MACE-MPA-0 (machine-learned potential) gives monoclinic Fe4RuCo4Ni in Pm (remark: doubtful: the cell and its end members may not have kept one structure) an energy of mixing from Fe5Co4Ni and Ru5Co4Ni in the P4/m structure of 40.55 meV/atom.